According to transition-state theory on r²SCAN+rVV10, (2,4-dimethylpentadienyl)(ethylcyclopentadienyl)ruthenium adsorbed on a full inhibitor layer of bis(dimethylamino)dimethylsilane (bound by SiMe2(NMe2)2 + H* → SiC4H12N* + C2H7N; 2.1 per nm²) on a-SiO$_2$ (4.1 OH/nm²) (1.45 nm² periodic slab model) (remark: not checked against measurements; one patch of a glass that a learned potential made; the slab has a lower form; with estimated vibrations) has a Arrhenius activation energy of molecular desorption (250 °C) of 0.69 eV, a log10 of the prefactor of molecular desorption in s⁻¹ (250 °C) of 18.9, a log10 of the rate constant of molecular desorption in s⁻¹ (150 °C) of 10.6 and a log10 of the rate constant of molecular desorption in s⁻¹ (250 °C) of 12.2.

At the transition-state theory on rev-vdW-DF2//r²SCAN+rVV10 level, (1-ethyl-1,4-cyclohexadiene)(ethylbenzene)ruthenium adsorbed on a full inhibitor layer of butanal (bound by butanal → C4H8O*; 0.9 per nm²) on amorphous Si$_3$N$_4$ with 4.3 NH$_2$ and 4.3 NH per 100 Å² of surface (1.16 nm² periodic slab model) (remark: not checked against measurements; one patch of a glass that a learned potential made; the slab has a lower form; with estimated vibrations) shows a Arrhenius activation energy of molecular desorption (250 °C) of 0.82 eV, a log10 of the rate constant of molecular desorption in s⁻¹ (150 °C) of 9.2, a log10 of the rate constant of molecular desorption in s⁻¹ (250 °C) of 11.1 and a log10 of the rate constant of molecular desorption in s⁻¹ (350 °C) of 12.4.